Computed values

Cd6MgHg5S6Te6 (P31m) | PBEsol | formation energy from the elements: -0.35 eV per atom
BiSb₃S₃Te₃ (No. 8), 2D form, 1 ML | PBE+D3(BJ) | formation energy from the elements: -0.16 eV per atom